Calculated properties

compound  symmetry  system  theory  remark  result
V3NbC2N2  Pmm2, No. 25  -  LAK  -  density of electronic states g(E) within roughly 0.2 eV on either side of the Fermi level 0.350 states/eV per atom; spin polarization P close to the Fermi level 2.79 %; maximum spin magnetic moment on a single atom 0.707 Bohr magnetons
Ca2PtAuN  P4/mmm, No. 123  -  HSE06  -  density of electronic states g(E) within roughly 0.2 eV on either side of the Fermi level 0.391 states/eV per atom; Voigt–Reuss–Hill shear modulus 40.78 GPa; polycrystalline Young's modulus (Hill) 104.7 GPa; second-order elastic constant C11 119.5 GPa; second-order elastic constant C12 28.29 GPa; second-order elastic constant C13 60.05 GPa
VPt2Ag  P4/mmm  -  GGA-PBEsol  -  density of electronic states g(E) within roughly 0.2 eV on either side of the Fermi level 0.698 states/eV per atom; mean carrier speed at the Fermi energy 4.766 10⁵ m/s; Voigt–Reuss–Hill shear modulus 86.17 GPa; polycrystalline Young's modulus (Hill) 227.8 GPa; second-order elastic constant C11 388.7 GPa; second-order elastic constant C12 109.7 GPa
gray tin (Sn)  -  -1.2% biaxial strain in the (001) plane  TM  -  density of electronic states g(E) within roughly 0.2 eV on either side of the Fermi level 0.036 states/eV per atom; strain energy 2.758 meV atom⁻¹; average of the two in-plane principal stresses (tension taken as positive) -0.904 GPa
SnPbSi  P-3m1, No. 164  on the lattice of SnGeSi  HSE06  -  density of electronic states g(E) within roughly 0.2 eV on either side of the Fermi level 0.234 states/eV per atom
Nb5Mo3  Pmm2, No. 25  -  HSE06  -  density of electronic states g(E) within roughly 0.2 eV on either side of the Fermi level 0.665 states/eV per atom
LaAu2Zn2  I4/mmm, No. 139  -  GGA-PBEsol  -  density of electronic states g(E) within roughly 0.2 eV on either side of the Fermi level 0.584 states/eV per atom
ZrZn2Ga  I4/mmm, No. 139  -  OFR2  -  density of electronic states g(E) within roughly 0.2 eV on either side of the Fermi level 0.545 states/eV per atom; mean carrier speed at the Fermi energy 5.825 10⁵ m/s
FeRuSi8  Cmmm, No. 65  -  r²SCAN  -  density of electronic states g(E) within roughly 0.2 eV on either side of the Fermi level 0.335 states/eV per atom; Voigt–Reuss–Hill shear modulus 78.07 GPa; polycrystalline Young's modulus (Hill) 200.4 GPa; νH 0.283; vL (polycrystal) 7.775 km s⁻¹; transverse wave speed cT in a polycrystalline solid 4.275 km s⁻¹
NiPdZn2As2  P-4m2  +1.5% uniaxial strain along [100]  r²SCAN  -  density of electronic states g(E) within roughly 0.2 eV on either side of the Fermi level 0.317 states/eV per atom
SiSTe  R-3m, No. 166  -  optB86b-vdW  -  density of electronic states g(E) within roughly 0.2 eV on either side of the Fermi level 0.374 states/eV per atom
ScSbSe  I4/mmm, No. 139  -  LDA  doubtful: the k-mesh, or the interpolation on it, may be too coarse  density of electronic states g(E) within roughly 0.2 eV on either side of the Fermi level 0.090 states/eV per atom
Ti4GaSn  P-6m2, No. 187  -4.5% biaxial strain in the (11-20) plane, other dimensions held  HSE06  -  density of electronic states g(E) within roughly 0.2 eV on either side of the Fermi level 0.587 states/eV per atom; strain energy 75.04 meV atom⁻¹; average of the two in-plane principal stresses (tension taken as positive) -17.59 GPa
Ta2V4C3  P3m1, No. 156  -  r²SCAN  -  density of electronic states g(E) within roughly 0.2 eV on either side of the Fermi level 0.352 states/eV per atom
LaRu  Pm-3m  on the lattice of YRu  HSEsol+SOC  -  density of electronic states g(E) within roughly 0.2 eV on either side of the Fermi level 0.530 states/eV per atom; mean carrier speed at the Fermi energy 7.677 10⁵ m/s
ZrMoN  P4/nmm  +1% uniaxial strain along [110]  TM  -  density of electronic states g(E) within roughly 0.2 eV on either side of the Fermi level 0.426 states/eV per atom